{"formula": "CaCoNiSi2", "sg": "I-4, #82", "xc": "r2SCAN", "total magnetic moment per atom [μB/atom]": 0.11}
{"formula": "α-Fe2O3", "case": "at 5 GPa", "xc": "optB88-vdW+SOC", "remark": "doubtful: the result may owe much to the strain of another method's geometry", "total magnetic moment per atom [μB/atom]": 0.40, "measured": "Fe2O3 (α (hematite), R-3c) at ambient pressure: saturation moment per atom = 0.002 μB (in a saturating field, along perpendicular to [111], weak ferromagnetic moment of canted antiferromagnet)"}
{"formula": "ErK3O8V2", "sg": "P-3m1, #164", "xc": "HSE06", "total magnetic moment per atom [μB/atom]": 0.21}
{"formula": "HgMn2STe4Zn2", "sg": "P1, #1", "xc": "HSE06", "total magnetic moment per atom [μB/atom]": 1.00}
{"formula": "Al2FeMgRh4", "sg": "P4/mmm, #123", "xc": "PBEsol", "total magnetic moment per atom [μB/atom]": 0.54}
{"formula": "F6FeIn", "sg": "R-3m, #166", "xc": "optB88-vdW", "remark": "not the ground state", "total magnetic moment per atom [μB/atom]": 0.27}
{"formula": "BiCa2FeO6", "sg": "C2/m, #12", "xc": "LAK", "remark": "not the ground state", "total magnetic moment per atom [μB/atom]": 0.50}
{"formula": "Ir4Mn", "sg": "C2/m, #12", "case": "at 8 GPa", "xc": "r2SCAN", "total magnetic moment per atom [μB/atom]": 0.00}
{"formula": "MnPbSc", "sg": "P4/nmm, #129", "case": "with the lattice vectors of ScMnGe", "xc": "LDA", "total magnetic moment per atom [μB/atom]": 0.65}
{"formula": "Ag2Co3Rh", "sg": "Amm2, #38", "xc": "r2SCAN", "total magnetic moment per atom [μB/atom]": 1.12}
{"formula": "CoCuIn2Ni2", "sg": "P3m1, #156", "xc": "r2SCAN", "total magnetic moment per atom [μB/atom]": 0.27}
{"formula": "Mn3Ni2Y", "sg": "P6/mmm, #191", "xc": "r2SCAN", "remark": "not the ground state", "total magnetic moment per atom [μB/atom]": 1.84}
{"formula": "O7Ti2V2", "sg": "Fd-3m, #227", "xc": "N12", "total magnetic moment per atom [μB/atom]": 0.36}
{"formula": "AlCo3Pt", "sg": "Imm2, #44", "xc": "PBEsol+SOC", "total magnetic moment per atom [μB/atom]": 0.88}
{"formula": "BCeIr3", "sg": "Pm-3m, #221", "case": "(001) in-plane biaxial strain of -2.4%, no out-of-plane cell relaxation", "xc": "PBEsol", "total magnetic moment per atom [μB/atom]": 0.02}
{"formula": "Mn2PtSc3", "sg": "P4/mmm, #123", "xc": "r2SCAN", "total magnetic moment per atom [μB/atom]": 1.10}
{"formula": "FePd5", "sg": "P4/mmm, #123", "xc": "AM05", "total magnetic moment per atom [μB/atom]": 0.71}
{"formula": "Pd3V", "sg": "P63/mmc, #194", "case": "(0001) in-plane biaxial strain of +1.5%, no out-of-plane cell relaxation", "xc": "rVV10", "total magnetic moment per atom [μB/atom]": 0.29}
{"formula": "BiFeO3", "sg": "P4mm, #99", "xc": "DSH", "total magnetic moment per atom [μB/atom]": 0.00, "measured": "BiFeO3 (perovskite): saturation moment per atom = 0.01 μB (in a saturating field, 5 K, weak ferromagnetism of canted antiferromagnet, epitaxial film, SQUID magnetometry)"}
{"formula": "CoCu5Al4", "sg": "P3m1", "xc": "HISS", "remark": "doubtful: the run may have ended in a false, metastable or unconverged electronic or spin state", "total magnetic moment per atom [μB/atom]": 0.19}
{"formula": "F6NaRh", "sg": "R-3, #148", "case": "(0001) in-plane biaxial strain of +1%, no out-of-plane cell relaxation", "xc": "PBEsol", "total magnetic moment per atom [μB/atom]": 0.25}
{"formula": "CCrNNb", "sg": "P4/mmm, #123", "case": "under biaxial strain of +1.6% in the (001) plane", "xc": "PBEsol", "total magnetic moment per atom [μB/atom]": 0.00}
{"formula": "InMn", "sg": "P4/mmm, #123", "xc": "HSE06", "total magnetic moment per atom [μB/atom]": 2.14}
{"formula": "LiO6OsSc2", "sg": "P21/c, #14", "xc": "r2SCAN", "total magnetic moment per atom [μB/atom]": 0.30}
{"formula": "FeIr3", "sg": "Pm-3m, #221", "case": "under biaxial strain of +2.25% in the (111) plane", "xc": "BEEF-vdW", "total magnetic moment per atom [μB/atom]": 0.00}
{"formula": "GaNi2O6Sb", "sg": "R3, #146", "xc": "LDA", "total magnetic moment per atom [μB/atom]": 0.00}
{"formula": "KRbU2O6", "sg": "Fm-3m", "case": "+3% uniaxial strain along [111], other dimensions held", "xc": "HSE06", "total magnetic moment per atom [μB/atom]": 0.20}
{"formula": "Ag3HfTi", "sg": "P4mm, #99", "case": "with the lattice vectors of HfTiCu3", "xc": "PBEsol", "total magnetic moment per atom [μB/atom]": 0.04}
{"formula": "Ga4Mn2Sc", "sg": "I4/mmm, #139", "xc": "r2SCAN+rVV10", "total magnetic moment per atom [μB/atom]": 0.78}
{"formula": "Co3Ni7", "sg": "Amm2, #38", "case": "under uniaxial strain of +2% in the [100] direction, other dimensions fixed", "xc": "PBEsol", "total magnetic moment per atom [μB/atom]": 0.95}
{"formula": "Co3Nb", "sg": "Fm-3m, #225", "case": "with the lattice vectors of NbCu3", "xc": "SCAN", "total magnetic moment per atom [μB/atom]": 1.22, "measured": "unstrained Co3Nb (C15, Fd-3m): saturation moment per atom = 0.128 μB"}
{"formula": "Co4InNi5", "sg": "P4/mmm, #123", "xc": "HSE06", "remark": "doubtful: the cell isn't fully relaxed", "total magnetic moment per atom [μB/atom]": 1.23}